First-principles data

Within r²SCAN+SOC, orthorhombic Zn2Pd8As(001) surface (No. 71) (film 6.6 angstroms in thickness) (remark: doubtful: it includes the strain energy of another functional's geometry) is found to have a surface formation energy of 1.4 J m-2.
The (010) surface of roterbärite (BiPdCuSe3) (film 4.0 angstroms in thickness) was studied in optB88-vdW (remark: doubtful: it includes the strain energy of another functional's geometry), where its surface formation energy equals 0.6 J m-2.
tetragonal Pd2NpGe2(100) surface (No. 139) (film 6.2 angstroms in thickness) was studied in DFT (LDA), where its surface formation energy equals 1.7 J m-2.
The (11-20) surface of Na2Li2SrP2 (R-3m) (11.1 Å film) was studied in HSE12s (remark: doubtful: it includes the strain energy of another functional's geometry), where its surface formation energy equals 0.7 J m-2.
α-Pt3Nb(100) surface (film 6.8 angstroms in thickness) was studied in MS-B86bl (remark: doubtful: it includes the strain energy of another functional's geometry), where its surface formation energy equals 1.9 J m-2.
Within DFT-HSE06, the (11-20) surface of RaPbTeO6 (P312) (8.3 Å film) is found to have a surface formation energy of 0.9 J m-2.
monoclinic MoZr2HfC4(010) surface (No. 12) (film 4.8 angstroms in thickness) was studied in PET-OMat-S (machine-learned potential), where its surface formation energy equals 2.9 J m-2.
tetragonal Ni4IrSc5(110) surface (No. 123) (film 6.6 angstroms in thickness) was studied in DFT-r2SCAN, where its surface formation energy equals 1.6 J m-2.
rhombohedral In4PdPt2(10-11) surface (No. 166) (film 10.8 angstroms in thickness) was studied in DFT-r2SCAN, where its surface formation energy equals 0.8 J m-2.
Within DFT (LDA), tetragonal RbClF(110) surface (No. 139) (film 8.4 angstroms in thickness) (remark: doubtful: it includes the strain energy of another functional's geometry) is found to have a surface formation energy of 0.2 J m-2.
monoclinic Cu2Ni7La3(100) surface (No. 12) (film 12.3 angstroms in thickness) was studied in r²SCAN+rVV10, where its surface formation energy equals 1.6 J m-2.
The (100) surface of Y5Bi4Se (I4/m) (4.8 Å film) was studied in DFT-PBEsol, where its surface formation energy equals 0.9 J m-2.
tetragonal CoTiGe2(100) surface (No. 129) (film 7.4 angstroms in thickness) was studied in PET-OMat-S (machine-learned potential), where its surface formation energy equals 1.6 J m-2.
triclinic Al8Ga2V(001) surface (No. 2) (film 13.9 angstroms in thickness) was studied in DFT-PBEsol, where its surface formation energy equals 1.1 J m-2.
Within SG4, the (10-11) surface of LaYO3 (R-3) (9.8 Å film) (remark: doubtful: it includes the strain energy of another functional's geometry) is found to have a surface formation energy of 1.2 J m-2.
The (100) surface of Nb3WMo2 (Cmmm) (9.0 Å film) was studied in HSEsol (remark: doubtful: it includes the strain energy of another functional's geometry), where its surface formation energy equals 3.1 J m-2.
trigonal Cu2RhMg3(10-10) surface (No. 164) (film 7.6 angstroms in thickness) was studied in r²SCAN+D3(BJ)-ATM, where its surface formation energy equals 1.5 J m-2.
Within SevenNet-l3i5 (machine-learned potential), tetragonal AgSc3Mg4(110) surface (No. 123) (film 4.9 angstroms in thickness) is found to have a surface formation energy of 0.7 J m-2.
tetragonal Ga3VNb4(101) surface (No. 140) (film 11.1 angstroms in thickness) was studied in MACE-MPA-0 (machine-learned potential), where its surface formation energy equals 1.9 J m-2.
The (001) surface of NbSn (Cmcm) (11.1 Å film) was studied in DFT-HSE06 (remark: doubtful: it includes the strain energy of another functional's geometry), where its surface formation energy equals 2.0 J m-2.
Within DFT-r2SCAN, rhombohedral Sc2GeTe(11-20) surface (No. 160) (film 9.9 angstroms in thickness) (remark: doubtful: it includes the strain energy of another functional's geometry) is found to have a surface formation energy of 1.2 J m-2.
Within PET-OMAD-S (machine-learned potential), tetragonal ZnY5(110) surface (No. 123) (film 10.0 angstroms in thickness) is found to have a surface formation energy of 0.9 J m-2.
Within DFT-HSE06, tetragonal Al3AuY4(110) surface (No. 123) (film 5.0 angstroms in thickness) (remark: doubtful: it includes the strain energy of another functional's geometry) is found to have a surface formation energy of 1.1 J m-2.
Within DFT-r2SCAN, tetragonal TaBa2S2Se2(100) surface (No. 139) (film 9.5 angstroms in thickness) is found to have a surface formation energy of 0.5 J m-2.
tetragonal GaIn2P2Sb(100) surface (No. 119) (film 4.2 angstroms in thickness) was studied in PET-MAD-S 1.6+D3(BJ) (machine-learned potential), where its surface formation energy equals 0.6 J m-2.
Within DFT-PBEsol, the (100) surface of Mg2Cd2HgTe5 (Imm2) (4.6 Å film) is found to have a surface formation energy of 0.2 J m-2.
orthorhombic Nb2TaSi6(001) surface (No. 21) (film 13.1 angstroms in thickness) was studied in PET-OMat-S (machine-learned potential), where its surface formation energy equals 1.8 J m-2.
monoclinic Sc5AsTe5(100) surface (No. 12) (film 6.0 angstroms in thickness) was studied in SOGGA (remark: doubtful: it includes the strain energy of another functional's geometry), where its surface formation energy equals 1.1 J m-2.
triclinic InSeO3F(010) surface (No. 2) (film 12.4 angstroms in thickness) was studied in SevenNet-0 (machine-learned potential), where its surface formation energy equals 0.3 J m-2.
tetragonal Rh3BSn(100) surface (No. 140) (film 5.7 angstroms in thickness) was studied in DFT-r2SCAN, where its surface formation energy equals 1.7 J m-2.
Within optB88-vdW, monoclinic Ag3Au2Pd2(110) surface (No. 12) (film 7.3 angstroms in thickness) (remark: doubtful: it includes the strain energy of another functional's geometry) is found to have a surface formation energy of 1.5 J m-2.
Within HSE12, monoclinic ZnMgSi2O6(001) surface (No. 15) (film 9.9 angstroms in thickness) (remark: doubtful: it includes the strain energy of another functional's geometry) is found to have a surface formation energy of 1.3 J m-2.